Simulation summary

rev-vdW-DF2 gives RbLiTeCl6 in P312, #149 (remark: doubtful: it includes the strain energy of another functional's geometry) a ΔEf of -1.34 eV per atom. DFT-r2SCAN gives the (010) surface plane of RbAgH2Br4 in I222, #23 (film thickness 8.1 Å) an ionization potential of 6.16 eV. rMS-RPBEl predicts that InAlBP3 in P3m1, #156 has an electron effective mass of 0.25 m_0. HSE06+D3(BJ) predicts that Te substituting for S in SnPt2SSe5 in P3m1 (1 in 4) has a theoretical occupied-unoccupied gap of 0.085 eV.